DFT results

According to EV93, scandium hafnium tantalum oxide (ScHfTaO6) (P-31c) (biaxially strained by -0.75% in the (0001) plane) has a calculated band gap of 3.86 eV.
According to HSE, Cd2TlAlCl4 (Cm) has a calculated band gap of 0.00 eV.
At the HSE level, Zn3Pb2Se3Te2 (R3m) (under 1 GPa) shows a calculated band gap of 1.02 eV.
At the HSE06+D3 level, ordered Al0.5Ga0.5Te (Cm) (+3% (001) biaxial strain, out-of-plane dimension fixed) shows a calculated band gap of 1.23 eV.
At the HSE level, lead aluminum zirconium oxide (PbAl2ZrO6) (Amm2) shows a calculated band gap of 4.60 eV.
According to SCAN+rVV10, Sc2SiS (R-3m) has a calculated band gap of 0.00 eV.
At the r²SCAN level, ordered Zn0.875Hg0.125Se0.875Te0.125 (P3m1) shows a calculated band gap of 0.64 eV.
According to HSE, the Mg-Ni-In compound Mg3Ni2In2 (R-3m) has a calculated band gap of 0.00 eV.
According to rMS-RPBEl, VTl2SCl5 (I4mm) has a calculated band gap of 1.05 eV.
According to rev-vdW-DF2, TeAs2 (P-3m1) (ε_[1-100] = -0.75%, uniaxial) has a calculated band gap of 0.00 eV.
At the HSE level, TiSb (P213) (on the lattice of ZrSb) shows a calculated band gap of 0.00 eV.
At the HSE level, the Ta-Pb compound Ta3Pb (I-42m) (biaxially strained by -4.5% in the (110) plane) shows a calculated band gap of 0.00 eV. In experiments on unstrained Ta3Pb (Pm-3n), the band gap is 0 eV (a metal, no gap).
At the LDA (VWN) level, RuPd3 (Pm-3m) shows a calculated band gap of 0.00 eV.
At the HSE level, SnCaSb2O8 (C2/m) (in the SrSnSb2O8 lattice) shows a calculated band gap of 3.03 eV.
At the HSE level, ordered In0.5Al1.5NP (Cmm2) (in the InAl3N2As2 lattice) shows a calculated band gap of 0.00 eV.
According to AM05, HfTiN2 (Pmmn) has a calculated band gap of 0.00 eV.